Computed values

DFT (PBEsol) predicts that TlCuBiCl6 (No. 5) (remark: doubtful: the gap is so narrow that the bands may be inverted) has a harmonic mean of the directional hole effective masses of 1.160 m0.
DFT (r2SCAN) predicts that K2Al2SeSTe2 (No. 5) (remark: doubtful: two programs disagree under PBEsol) has a harmonic mean of the directional hole effective masses of 1.163 m0.
BEEF-vdW gives Sr2Ag4Te3S (No. 38) (remark: doubtful) a harmonic mean of the directional hole effective masses of 0.591 m0.
MS1 gives Hf2PdS6 (No. 2) (remark: doubtful) a harmonic mean of the directional hole effective masses of 1.216 m0.
hybrid DFT (HSE06) predicts that Ca2ZnNSb (No. 11) has a harmonic mean of the directional hole effective masses of 0.210 m0.
DFT-LDA gives CaTlSCl (No. 160) a harmonic mean of the directional hole effective masses of 0.641 m0.
DFT (r2SCAN) gives SnPb3HgSe5 (No. 8) a harmonic mean of the directional hole effective masses of 0.279 m0.
AM05 predicts that strontium orthosilicate (No. 139) (remark: doubtful) has a harmonic mean of the directional hole effective masses of 1.153 m0.